DFT results

Q: What does r2SCAN+D3(BJ) give for Bi substituting for Sn (site 2 of 2) in a sheet of Sn3SiS8 (1 in 6) (remark: doubtful: it includes the strain energy of another functional's geometry)?
A: The substitution energy E_sub is 1.53 eV.

Q: What does PBE+D3(BJ) give for a 2D sheet of Mg2SnBr6 [C2/m] (1-layer slab)?
A: The formation energy from the elements is -1.41 eV atom⁻¹.

Q: What does PBE+D3(BJ) give for a neutral vacancy on the Sb sublattice (VSb) (next to 2 Se and 4 Te) in Sb4Se3Te3 [P-1] (30-atom host supercell, chemical potentials taken from the elemental phases) (remark: doubtful)?
A: The defect formation energy is 1.54 eV.

Task: estimate the PBE result for a neutral vacancy on the Ge sublattice (VGe) (site 2 of 2) in Ge3Si7 [C2] (40-atom supercell).
Answer: mean outward NN displacement Δr around the defect -0.365 Å and largest host-atom relaxation distance 0.497 Å

Task: estimate the LDA result for Sc5AlN6 [P31m].
Answer: me* 0.40 m_e

Task: estimate the PET-OMat-S (machine-learned potential) result for a Cd substitutional on Al (CdAl) (site 1 of 4) in GaAl7N8 [Cmmm] (site fraction 1/14).
Answer: substitution energy E_sub 6.29 eV

Task: estimate the SevenNet-0+D3(BJ) (machine-learned potential) result for In4SiGe3O14 [R-3m].
Answer: formation energy from the elements -1.87 eV atom⁻¹

Task: estimate the PET-MAD-S 1.6 (machine-learned potential) result for the (100) face of WMo [Cmmm] (thickness t = 7.9 Å).
Answer: surface energy per unit area 3.90 J/m²

Task: estimate the rVV10 result for Pb substituting for In in InF3 [R-3c] (1 in 8) (remark: doubtful: it includes the strain energy of another functional's geometry).
Answer: substitution energy E_sub 2.01 eV

Task: estimate the PBE result for the (100) face of WMoSi4 [C2/m] (thickness t = 11.7 Å).
Answer: mean density of states in a window of roughly ±0.2 eV centred on EF 0.368 states/eV per atom

Q: What does HSE06@PBE give for the (11-20) face of CaCN2 [R-3m] (thickness t = 5.6 Å)?
A: The electron affinity χ is 1.42 eV.

Q: What does rev-vdW-DF2 give for the (100) surface of TiIrO4 [Cmmm] (12.7 Å film)?
A: The mean density of states in a window of roughly ±0.2 eV centred on EF is 0.459 states/eV per atom.